PBEsol run on Pd2Ni2SiGe3 (Pm, no. 6) finished: lattice parameter along the a axis = 5.477 Å, b lattice parameter = 3.458 Å, cell parameter along the c axis = 5.981 Å, crystal density = 8.447 g/cm^3, avg. NN distance r_NN = 2.374 Å, cell angle beta (conventional cell) = 90.21 deg
PBE run on Si2CGe (Cm), -2.4% biaxial strain in the (010) plane finished: lattice parameter along the a axis = 11.24 Å, b lattice parameter = 3.502 Å, cell parameter along the c axis = 6.098 Å, crystal density = 3.951 g/cm^3, avg. NN distance r_NN = 2.017 Å, minimum first-shell distance around C = 1.892 Å